First-principles data

a (0 0 1)-oriented Fe4Co5 surface (space group I4/mmm) was studied in DFT (r2SCAN), where its WF equals 4.04 eV.
The (100) surface of AlZr6N3 (space group P21/m) was studied in DFT (r2SCAN), where its WF equals 3.78 eV.
a (0 1 3)-oriented Ca3Pd4As4 surface (space group Immm) was studied in DFT (r2SCAN), where its WF equals 3.47 eV.
a (2 1 4)-oriented Ti4MnRu3 surface (space group P4/mmm) was studied in DFT (r2SCAN), where its WF equals 3.73 eV.